Computed values

Ag4Mg14InSbTe20 (100) surface (space group I-4, No. 82)
functional: r²SCAN+rVV10
ionization potential: 5.3 eV

LuBi3O6 (11-20) surface (space group R-3, No. 148)
functional: DFT-r2SCAN
ionization potential: 4.7 eV

Tl2HfO3 (space group Pnma), (101) surface
functional: DFT-r2SCAN
ionization potential: 4.7 eV

CuAl3PN5 (103) surface (space group P-42_1m, No. 113)
functional: r²SCAN+rVV10
ionization potential: 4.4 eV

NaLiNb2Te4 (0001) surface (space group P-3m1, No. 164)
functional: r²SCAN+rVV10
ionization potential: 2.5 eV

BaSrGeSi3 (001) surface (space group Pnma, No. 62)
functional: DFT-r2SCAN
ionization potential: 3.4 eV

AgCu2TaTe4 (001) surface (space group P-42m, No. 111)
functional: r²SCAN+rVV10
ionization potential: 4.5 eV

BN (0001) surface (space group P-62c, No. 190)
functional: r²SCAN+D4
ionization potential: 6.1 eV

alpha-Bi2Sn2O7 (010) surface (space group Cc, No. 9)
functional: DFT-r2SCAN
ionization potential: 6.2 eV

Ca5SnTe6 (0001) surface (space group P-3m1, No. 164)
functional: r²SCAN+rVV10
ionization potential: 5.0 eV

Mg2CdTe3 (111) surface (space group P4_2/mmc, No. 131)
functional: r²SCAN+rVV10
ionization potential: 5.7 eV

SiO2 (space group C2/c), (100) surface
functional: DFT-r2SCAN
ionization potential: 7.5 eV
experiment: SiO2 (amorphous): ionisation energy 9.4 eV

Cu2SiSe2S (100) surface (space group Cmc2_1, No. 36)
functional: r²SCAN+rVV10
ionization potential: 5.1 eV

ScThO3 (space group Pnma), (100) surface
functional: r²SCAN+rVV10
ionization potential: 3.4 eV

Sr2HfSe4 (201) surface (space group Pbam, No. 55)
functional: r²SCAN+rVV10
ionization potential: 4.8 eV

In3AlAs4 (space group R3m), (11-20) surface
functional: DFT-r2SCAN
ionization potential: 5.2 eV

Rb22Zn5As10O (001) surface (space group P-1, No. 2)
functional: r²SCAN+rVV10
ionization potential: 2.0 eV

Tl2Ti5O11 (100) surface (space group C2/m, No. 12)
functional: r²SCAN+U+rVV10
ionization potential: 5.9 eV

Ca2MgTeO6 (10-1) surface (space group P-1, No. 2)
functional: DFT-r2SCAN
ionization potential: 5.5 eV

BeSi3As2 (010) surface (space group Cmc2_1, No. 36)
functional: DFT-r2SCAN
ionization potential: 5.0 eV

Cs3BiS3 (100) surface (space group P2_13, No. 198)
functional: DFT-r2SCAN
ionization potential: 3.9 eV

Rb2GdLuO4 (111) surface (space group P2/m, No. 10)
functional: r²SCAN+rVV10
ionization potential: 3.6 eV

Ba5Ru2O9(O2) (space group C2/c, No. 15), (001)-oriented surface
functional: r²SCAN+rVV10
ionization potential: 2.9 eV

BaCrO4 (001) surface (space group I4_1/a, No. 88), spin-unpolarized
functional: DFT-r2SCAN
ionization potential: 6.9 eV

Ga5As3S3 (space group Pna21), (010) surface
functional: r²SCAN+rVV10
ionization potential: 5.9 eV

Sr3Zn2Sc2As2O5 (105) surface (space group I4/mmm, No. 139)
functional: DFT-r2SCAN
ionization potential: 2.8 eV

PbAu2O4 (211) surface (space group I4_1/a, No. 88)
functional: DFT-r2SCAN
ionization potential: 5.8 eV

B2SO6 (101) surface (space group I-42m, No. 121)
functional: r²SCAN+rVV10
ionization potential: 8.7 eV

KNa3SiO4 (101) surface (space group P-1, No. 2)
functional: DFT-r2SCAN
ionization potential: 3.9 eV

ordered Cd0.75Zn0.25Te (102) surface (space group I-42m, No. 121)
functional: r²SCAN+rVV10
ionization potential: 5.5 eV

AgSnF6 (110) surface (space group P-1, No. 2)
functional: DFT-r2SCAN
ionization potential: 9.4 eV

CuNb2O6 (201) surface (space group P2_1/c, No. 14)
functional: DFT-r2SCAN
ionization potential: 8.1 eV